Simulation summary

Crystal	Case	Method	d(H_ads–Mo_surf), shortest [Å]
H* on Mo(110) with 6.2 pre-adsorbed O* per nm²	1.12 nm² cell	rev-vdW-DF2	1.90